Simulation summary

Compound & Space group & System & Theory & Density of states N(E) averaged over approximately E_F ± 0.4 eV [states/eV per atom] \\
\hline
Pd7InSb2As2 & C2/m & neutral Pd vacancy (6-fold site), 48-atom cell & HISS & 0.250 \\